Computed values

crystal; space group; theory; energy of formation [eV/atom]
rhombohedral Zn3Mg2S3Te2; R3m; r²SCAN; -1.03